DFT results

formula, space group, method, net magnetization [μB per atom]
Cs2LiFe3F12, C2/m, DFT-r2SCAN, 0.28